Bi$_{2}$FeAlO$_{6}$ [R3, #146] (+1.5% (0001) biaxial strain, out-of-plane dimension fixed) was studied in DFT (PBE) (remark: doubtful), where its hole mass (harmonic mean over directions) equals 6.293 m_e.
Within r2SCAN+rVV10, InGa$_{3}$Al$_{2}$As$_{6}$ [P3m1, #156] (+1% (11$\bar{2}$0) biaxial strain) is found to have a hole mass (harmonic mean over directions) of 0.199 m_e.